DFT results

Calculations on Cs3PO2S2 in Imm2 with DFT (LDA) (remark: doubtful: it includes the strain energy of another functional's geometry) yield an E_f of -1.8 eV atom⁻¹. Calculations on Cr2PdTe6 in P-31m (+0.5% uniaxial strain along [11-20]) with r2SCAN+rVV10 yield a net magnetic moment μ of 0.6 μ_B/atom. Calculations on Ruddlesden–Popper Sr3V2O7 (at 4.5 GPa) with DFT-PBEsol yield a DOS within ~0.4 eV of E_F of 0.287 states/eV per atom and a maximum atom-resolved spin moment of 0.002 μB. Calculations on SrLuF5 in C2/c, monoclinic with PET-MAD-S 1.6 (machine-learned potential) yield a compression modulus of 86 GPa.